Compound, Space group, Functional, Bulk modulus B0 [GPa]
SrMgAl2Si2, P-3m1, PET-MAD-S 1.6 (machine-learned potential), 52
RbSc5Te2Se6, Cm, PET-OMat-S (machine-learned potential), 34
LaY4GaSe4, Cm, PET-OMAD-S (machine-learned potential), 71
Mn3B2, #127, GGA-PBEsol, 291
Fe6Co6NiPt, #38, EAM (force field), 155
MgIrO4, #14, MACE-MPA-0 (machine-learned potential), 140
Y6Zn5Sn, #71, SevenNet-l3i5 (machine-learned potential), 61
ZrTi3V8N4, #107, PET-OMat-S (machine-learned potential), 195